When the fragmentation of adsorbed SiH3SiH2SiH2 into SiH2SiH2 and SiH3 adspecies on Si-terminated TaSi2(10-12) is calculated with rev-vdW-DF2, the Si–Si distance at the transition state (breaking bond) is 2.67 Å, the abs(ν_imag) at the TS, rigid slab is 69 cm-1, the Bader charge on the adsorbate in the transition state (net) is -0.86 e and the zero-point vibrational energy correction to the forward reaction barrier is -0.03 eV.

We ran optB88-vdW//rev-vdW-DF2 on CH3C(CH2)(O)C(CH2)CH2 adsorbed on Ru(10-11) (remark: the same calculation in rev-vdW-DF2 missed its lab check) and found that its formation energy w.r.t. CH4(g) + H2O(g) + H2(g) is 3.76 eV.

When the gas-phase dissociation ZnEt(OMe)⁺ → Zn(OMe) + C2H5⁺ is calculated with ωB97M-V//ωB97X-D3(BJ) (remark: not checked against measurements), the D(0 K) is 2.00 eV.

When polar orthorhombic (space group No. 29, Pca2_1) Hf0.5Zr0.5O2 containing Nb on 12.5% of cation sites and compensating cation-site vacancies on 3.12% of cation sites (fully relaxed, single Zr14Hf13Nb4O64 SQS) is calculated with r²SCAN+rVV10, the density is 7.797 g/cm3 and the effective polar-mode frequency is 298 cm-1.